tetragonal intermetallic VW (110) (P4/nmm, no. 129), thickness t = 8.7 Å; r2SCAN; average nearest-neighbour interatomic distance: 2.572 angstrom; extent of the slab's atomic coordinates along the surface normal: 6.457 angstrom; minimum interatomic distance: 2.547 angstrom
hexagonal intermetallic BaZnSn (11-20) (P6_3/mmc, no. 194), thickness t = 4.6 Å; MACE-MPA-0 (machine-learned potential); specific surface energy: 0.60 J m-2
SrY3In4 (P4/mmm), neutral Sr-on-Y antisite (site 3 of 3), 32-atom cell; TM; electronic DOS in a window of about ±0.4 eV centered on the Fermi energy: 0.594 states/eV per atom
orthorhombic intermetallic Ag2Au6Al (Immm, no. 71); PET-OMAD-S (machine-learned potential); arithmetic mean of the Voigt and Reuss shear moduli: 26.12 GPa; VRH-averaged elastic modulus E: 73.85 GPa; highest phonon frequency at q = 0 for the cell used in the calculation: 191.3 cm^-1; isotropic Poisson ratio (VRH): 0.413; longitudinal acoustic velocity (polycrystalline average): 3.349 km/s; polycrystalline transverse sound velocity: 1.286 km/s
orthorhombic intermetallic LaCuIn3 (Fmm2, no. 42); r2SCAN; electronic DOS in a window of about ±0.4 eV centered on the Fermi energy: 0.334 states/eV per atom; arithmetic mean of the Voigt and Reuss shear moduli: 31.13 GPa; VRH-averaged elastic modulus E: 81.23 GPa; isotropic Poisson ratio (VRH): 0.305; longitudinal acoustic velocity (polycrystalline average): 3.821 km/s; polycrystalline transverse sound velocity: 2.026 km/s
hexagonal RbAlPH (P6_3mc, no. 186), P-site Sn (SnP), on 1 of 18 sublattice sites; PBEsol; substitution energy: 2.45 eV
orthorhombic ordered Si0.5Ge0.25Sn0.25 (010) (Fmm2, no. 42), 14.5 Å thick hydrogen-passivated film; HSE06; VBM depth below vacuum: 4.59 eV
trigonal ordered K1.5Na1.5Bi (P3m1, no. 156); PET-OMat-S (machine-learned potential); elastic stiffness coefficient c44: 5.76 GPa; isotropic Poisson ratio (VRH): 0.259; longitudinal acoustic velocity (polycrystalline average): 2.622 km/s; polycrystalline transverse sound velocity: 1.495 km/s; Debye temperature (elastic): 146.1 K
trigonal RuAgF6 (ruthenium silver fluoride) (P-31c, no. 163); PBEsol; maximum local spin moment: 1.664 Bohr magnetons
hexagonal Zr2Se (zirconium selenide) (P6_3/mmc, no. 194), Se-site Cl (ClSe), on 1 of 8 sublattice sites; r2SCAN; substitution energy: 0.90 eV
monoclinic Sc4GeTe4 (C2/m, no. 12), Te-site I (ITe) (4-fold site), on 1 of 24 sublattice sites; SG4 (remark: doubtful: it includes the strain energy of another functional's geometry); substitution energy: -0.43 eV
orthorhombic intermetallic Co2PtNi4 (100) (Imm2, no. 44), thickness t = 6.3 Å; WC; electronic DOS in a window of about ±0.2 eV centered on the Fermi energy: 1.315 states/eV per atom; near-EF spin polarization: -72.35 %; maximum local spin moment: 2.041 Bohr magnetons